formula  space group  functional  result
SrGaH5  Pnma, No. 62  the Bethe-Salpeter equation (on r2SCAN's bands)  E(S1) − E(T1) 239.5 meV; BSE binding energy of the lowest singlet exciton 0.771 eV; offset above S1 of the lowest singlet exciton that is not optically dark 8 meV
ThNF  R-3m, No. 166  the Bethe-Salpeter equation (on r2SCAN's bands)  E(S1) − E(T1) 49.5 meV; BSE binding energy of the lowest singlet exciton 0.521 eV